Calculated properties

Crystal & Symmetry & System & Theory & Result \\
\hline
In$_{3}$NSb$_{2}$ & Cm & - & PBEsol & volume 23.4 Å3/atom \\
calcium metavanadate & C2/m & [010] axis strained uniaxially by -1.5% & r²SCAN & calculated band gap E$_{g}$ 3.17 eV \\